Calculated properties

We ran ωB97M-V without VV10//ωB97X-D3(BJ) on gaseous Mg(NH2)(NHtBu) (name: amido(tert-butylamido)magnesium) (remark: not checked against measurements) and found that its static isotropic electronic polarizability α_iso is 14.0 Å³.
When gaseous CoCp(NMe3) (name: (cyclopentadienyl)(trimethylamine)cobalt) is calculated with ωB97M-V without VV10//ωB97X-D3(BJ) (remark: not checked against measurements), the static isotropic electronic polarizability α_iso is 18.9 Å³.
When gaseous Co(acac)(CO) (name: (acetylacetonato)(carbonyl)cobalt) is calculated with ωB97M-V without VV10//ωB97X-D3(BJ) (remark: not checked against measurements), the static isotropic electronic polarizability α_iso is 17.1 Å³.